{"formula": "Nb3Mo3AgAl", "sg": "R3, No. 146", "case": "neutral niobium-on-molybdenum antisite defect, 32-atom cell, chemical potentials of the pure elements", "xc": "r²SCAN+SOC", "remark": "doubtful: it includes the strain energy of another functional's geometry", "ΔEf [eV]": -0.04}
{"formula": "Mg3Hg2ZnTe6", "sg": "P3m1", "case": "Se substituting for Te (next to 4 Hg), 1 in 18", "xc": "PBE0", "computed max. energy gap near EF [eV]": 1.639, "computed HOMO-LUMO gap [eV]": 1.639}